| Formula | Space group | Case | Method | Remark | Ionization potential [eV] |
|---|---|---|---|---|---|
| Pb₃CdSSe₃ | Cm | (010) surface, 8.4-Å-thick slab | HISS | - | 5.41 |
| Na₂HfI₆ (sodium hafnium iodide) | R3̄ | ultrathin sheet, 2 layers thick | mBEEF | - | 7.11 |
| BeCu₂I₄ (beryllium copper iodide) | I4̄2m | (101) surface, 5.3-Å-thick slab | HSE | - | 6.26 |
| In5N2PAs2 | Imm2 | (100) surface, 7.8 Å film | r²SCAN | - | 5.25 |
| Cd₂Hg₃S₂Te₃ | R3m | (112̄0) surface, 8.8-Å-thick slab | HISS | - | 5.94 |
| TaTi₂O₆ (tantalum titanium oxide) | P3̄1m | (112̄0) surface, 5.0-Å-thick slab | HSE12s | doubtful: this k-mesh is coarse for a metal | 5.61 |
| KNaZnO2 | C2/c | (001) surface, 6.7 Å film | GGA-PBEsol | - | 3.81 |
| Cd5S2Se2Te | Cm | (010) surface, 6.4 Å film | r²SCAN | - | 5.89 |
| CuAlSe₂ (copper aluminum selenide) | P4₂/m | (101) surface, 8.3-Å-thick slab | HSE12 | - | 6.78 |
| OsTe2 | Pnnm | (010) surface, 16.0 Å film | r2SCAN+rVV10 | - | 4.88 |
| BaSr₂Sc₂O₆ (barium strontium scandium oxide) | I4/mmm | (101) surface, 4.0-Å-thick slab | HSEsol | - | 5.43 |
| Ga2Al3P4As | Imm2 | (010) surface, 7.8 Å film | rSCAN | - | 5.80 |
| In₄AlPSb₄ | Imm2 | (100) surface, 8.9-Å-thick slab | GGA-PBEsol | - | 4.75 |
| InGaAlP₃ (indium gallium aluminum phosphide) | Cc | (010) surface, 17.8-Å-thick slab | HSE | - | 5.79 |
| Mg2AgInS4 | Cm | (010) surface, 10.1 Å film | HSE | - | 6.18 |
| Ga₃AlAs₃Sb | R3m | (112̄0) surface, 4.1-Å-thick slab | HSE | - | 5.65 |
| full-Heusler Ba₂AuSb | - | (110) surface, 8.6-Å-thick slab | PBEsol+D3 | - | 3.18 |
| BaWN3 | C2/m | (010) surface, 7.7 Å film | GGA-PBEsol | - | 2.97 |
| CaAg₂S₂ (calcium silver sulfide) | P3̄m1 | (112̄0) surface, 8.3-Å-thick slab | r²SCAN | - | 4.84 |
| TiSiC₂ | P3m1 | (112̄0) surface, 9.7-Å-thick slab | WC | - | 3.98 |
| TlCdSbCl₆ | P312 | (112̄0) surface, 3.4-Å-thick slab | HSEsol | - | 7.27 |
| W₂Se₃Te | P2/m | ultrathin sheet, 2 layers thick | DFT-LDA | - | 4.76 |
| LiInI₄O₁₂ | - | Sn dopant on an I site (SnI) (site 2 of 2) in a sheet, 1-in-8 replacement | r2SCAN+D3(BJ)-ATM | doubtful | 7.27 |
| Hf₃Zr₂S₉Te | Cm | ultrathin sheet, 2 layers thick | r2SCAN+D3(BJ) | doubtful | 5.49 |
| CsYbS₂ (cesium ytterbium sulfide) | R3̄m | (112̄0) surface, 4.0-Å-thick slab | r²SCAN | 4f levels left out | 5.24 |
| LiSnBr₃ (lithium tin bromide) | R3c | (112̄0) surface, 3.6-Å-thick slab | HISS | - | 7.33 |
| Pb₄GeTe₅ | I4 | (110) surface, 21.3-Å-thick slab | HSE | - | 4.70 |
| Ca₅MgS₆ (calcium magnesium sulfide) | C2/m | (010) surface, 5.9-Å-thick slab | GGA-PBEsol | - | 3.97 |
| NbRhSb (niobium rhodium antimonide) | F4̄3m | (110) surface, 8.7-Å-thick slab | HSE | doubtful: this k-mesh is coarse for a metal | 4.71 |
| In₄GaAs₄Sb | Imm2 | (100) surface, 8.6-Å-thick slab | r²SCAN | - | 4.89 |
| ScAsS | P4/nmm | (100) surface, 10.9-Å-thick slab | HSE | - | 5.17 |
| Mg₂CdZn₂Se₅ (magnesium cadmium zinc selenide) | R3m | (112̄0) surface, 4.1-Å-thick slab | HLE16 | - | 7.23 |